- AlIn (Amm2): RPA@r2SCAN (remark: doubtful: it includes the strain energy of another functional's geometry) energy relative to the Pmma ordering 10.78 meV/atom
- BaC2 (C2/m): GGA-PBEsol hole conductivity effective mass (directional harmonic mean) 3.243 m_0
- stumpflite (PtSb): HISS+SOC electronic DOS in a window of about ±0.2 eV centered on the Fermi energy 0.318 states/eV per atom, Fermi velocity averaged over the Fermi surface 9.271 10⁵ m/s
- Re2SSeTe2 (R3m): PBEsol+SOC electronic DOS in a window of about ±0.2 eV centered on the Fermi energy 0.967 states/eV per atom, maximum spin magnetic moment on a single atom 0.027 μB
- Ti3CoBi (P21/m): GGA-PBEsol (remark: without LO-TO splitting) highest phonon wavenumber at q = 0 (without LO–TO splitting) 329 cm⁻¹
- AgHgS (Ima2): PBEsol+D3(BJ) hole conductivity effective mass (directional harmonic mean) 0.983 m_0
- NaBiS2 (R-3m): PBEsol+D3 (remark: doubtful: it includes the strain energy of another functional's geometry) formation energy per atom -0.93 eV/atom
- NbRuCu4 (F-43m): HSE (remark: without LO-TO splitting) highest phonon wavenumber at q = 0 (without LO–TO splitting) 385 cm⁻¹
- CuSbTe (Pmn21): HSE calculated energy band gap 0.00 eV
- CuSe (I4/m): DFT-LDA electronic DOS in a window of about ±0.2 eV centered on the Fermi energy 0.357 states/eV per atom
- C14H12Ag2F6N4S4 (P-1): rVV10 bulk elastic modulus 14 GPa
- Y4S3O4 (Amm2), at 1.5 GPa: r²SCAN mean atomic volume 16.7 Å3/atom
- beta-brass (CuZn) (Pm-3m), -1.5% biaxial strain in the (111) plane: PET-OMAD-S (machine-learned potential) energy relative to the unstrained structure 4.946 meV/atom, mean biaxial stress (tension positive) -4.410 GPa
- Sr2CdO3 (I4/mmm): r²SCAN (remark: doubtful) hole conductivity effective mass (directional harmonic mean) 1.345 m_0
- TaCo3B2 (P6/mmm): DFT-LDA electronic DOS in a window of about ±0.2 eV centered on the Fermi energy 0.482 states/eV per atom
- NaBaTeF (P4/nmm): AM05 calculated minimum direct energy gap 2.601 eV
- ReVS2Se2 (P-6m2): DFT-LDA net magnetization 0.00 μ_B/atom
- Fe2Si (P4/mmm), spins alternating (110) planes: r2SCAN-L net magnetization 0.00 μ_B/atom
- TaFe (Pm-3m), spins tetrahedral: GGA-PBEsol net magnetization 0.00 μ_B/atom
- Sr3LaRuZnO8 (Amm2), +0.8% biaxial strain in the (100) plane: MACE-MPA-0+D3(BJ) (machine-learned potential) energy relative to the unstrained structure 1.060 meV/atom, mean biaxial stress (tension positive) 1.496 GPa
- Fe2Co (P-3m1), +1.2% biaxial strain in the (0001) plane: GGA-PBEsol strain perpendicular to the (0001) plane -0.710 %
- Pt2Ge3Si (Aem2), on the lattice of Ni2Ge3Si: GGA-PBEsol electronic DOS in a window of about ±0.4 eV centered on the Fermi energy 0.263 states/eV per atom
- TiTaIrNi5 (Pmm2): r²SCAN longest center-to-vertex distance in the Ir coordination polyhedron 2.644 Å
- MgAl2GeO6 (R3): r²SCAN hole conductivity effective mass (directional harmonic mean) 2.159 m_0
- FePt4Pd (P4/mmm), spins 120° spiral: DFT-LDA net magnetization 0.00 μ_B/atom
- Nb2PtPd3 (Pmm2), -1.5% biaxial strain in the (100) plane: r²SCAN lattice parameter a 2.872 Å, unit cell dimension b 3.879 Å, cell length c 8.318 Å, crystal density 12.54 g/cm3, mean nearest-neighbor separation 2.758 Å, distance from platinum to the closest atom in its first coordination shell 2.772 Å
- Li4Pb2S5O (Cm): GGA-PBEsol electron effective mass 0.23 m_0
- BiRhF6 (R-3): MS-PBEl formation energy per atom -1.86 eV/atom
- V7Zn (I4/mmm): r²SCAN elastic constant C33 248.1 GPa, elastic constant C44 23.76 GPa, Poisson's ratio from the Hill-averaged bulk and shear moduli 0.402, vL (polycrystal) 5.961 km s⁻¹, S-wave velocity of the polycrystalline material 2.416 km s⁻¹, Debye temperature from elastic constants 343.6 K
- TiMo2 (Fd-3m): vdW-DF-cx electronic DOS in a window of about ±0.2 eV centered on the Fermi energy 0.585 states/eV per atom
- Np (Im-3m): HSE electronic DOS in a window of about ±0.2 eV centered on the Fermi energy 2.530 states/eV per atom, Fermi velocity averaged over the Fermi surface 3.841 10⁵ m/s
- Ta4Al23 (P63/mmc): SevenNet-0 (machine-learned potential) elastic constant C44 22.64 GPa, Poisson's ratio from the Hill-averaged bulk and shear moduli 0.371, vL (polycrystal) 5.239 km s⁻¹, S-wave velocity of the polycrystalline material 2.376 km s⁻¹, Debye temperature from elastic constants 308.5 K